First-principles data

1. Si(100)-(2×1), with one H on each dimer atom, band of the umbrella of CH3 bonded to O (3 modes per cell) at the reacting site after the step Si-H* + Hf(OMe)4 → Si-Hf(OMe)3* + MeOH, 1.2 nm² cell: rev-vdW-DF2 (remark: the product may have lower forms) harmonic wavenumber (intensity-weighted mean) 1427 cm-1